According to r2SCAN+rVV10, rhombohedral Sr2HgO3(10-14) surface (space group R-3m, rhombohedral) has an ionisation energy of 4.53 eV.
According to r2SCAN, rhombohedral PbTi3O7(0001) surface (space group R-3, rhombohedral) has an ionisation energy of 6.16 eV.
At the r2SCAN+D4 level, trigonal SbSI(0001) surface (space group P-3m1, trigonal) shows an ionisation energy of 6.20 eV.
According to r2SCAN, monoclinic ordered W0.5Mo0.5O3(0 1 0) surface (space group Pc, monoclinic) has an ionisation energy of 8.48 eV.
According to r2SCAN, tetragonal LiCaCd(BF4)F4(1 0 0) surface (space group I-4m2, tetragonal) has an ionisation energy of 8.32 eV.
According to r2SCAN, tetragonal SiPoO4(1 0 0) surface (space group I4_1/amd, tetragonal) has an ionisation energy of 7.62 eV.
At the r2SCAN+U level, orthorhombic Cu2Sc2O5(1 1 0) surface (space group Pna2_1, orthorhombic) shows an ionisation energy of 4.94 eV.
According to r2SCAN, the (010) surface of AgCuZnSiS4 (space group Pc) has an ionisation energy of 5.63 eV.